{"compound": "ordered Mg0.5Zn0.5PbS2", "space_group": "No. 82", "system": "at 3 GPa", "method": "GGA-PBEsol", "calculated smallest direct gap [eV]": 1.513}
{"compound": "Zr4Fe7Ge6", "space_group": "No. 229", "method": "GGA-PBEsol", "remark": "doubtful", "density [g/cm³]": 8.291, "mean distance to the nearest neighbour [Å]": 2.512, "lattice constant a [Å]": 7.815, "mean distance from the Fe site to its first shell of neighbours [Å]": 2.438}
{"compound": "rubidium bromide", "space_group": "No. 160", "method": "r²SCAN", "hole mass (harmonic mean over directions) [m_e]": 1.645}
{"compound": "ordered PbS0.25Se0.5Te0.25", "space_group": "No. 115", "method": "GGA-PBEsol", "hole mass (harmonic mean over directions) [m_e]": 0.486}
{"compound": "MgPd5Zn2", "space_group": "I4/mmm", "method": "PET-MAD-S 1.6 (machine-learned potential)", "bulk modulus [GPa]": 128}
{"compound": "Ta2TiMo9", "space_group": "No. 71", "method": "GGA-PBEsol", "remark": "without LO-TO splitting", "top optical phonon [cm-1]": 284}
{"compound": "Sc2C3N6", "space_group": "No. 167", "system": "at 10 GPa", "method": "HSE", "calculated band gap [eV]": 4.22}
{"compound": "PtPd2Au", "space_group": "No. 123", "method": "DFT-LDA", "elastic Debye temperature [K]": 254.3}